Computed values

amorphous SiBCN network in which 8% of the atoms are hydrogen (simulation cell Si₂₈B₂₄N₅₄C₈H₁₀), reaction Si-N + HBr → Si-Br + H-N of one molecule with one Si-N bond, minimum encountered when sampling such bonds by rev-vdW-DF2 on r²SCAN+rVV10 geometries (remark: barely checked against measurements; the glass is a bond-switching model; this glass's gap and easiest reactions may be those of defects; probably about 0.2 eV too low, to judge by coupled cluster on molecules; the molecule may have easier ways to react; may be too high, as the bonds picked for it gave no value; the attacked bond doesn't fully break) => transition-state energy relative to the gas-phase molecule and pristine glass 6.38 eV
Ti2AlN (space group P63/mmc), V migration by the vacancy mechanism, on Al's site, paired with a vacancy of Al by optB86b-vdW on r²SCAN geometries => m_V at the TS 0.81 Bohr magnetons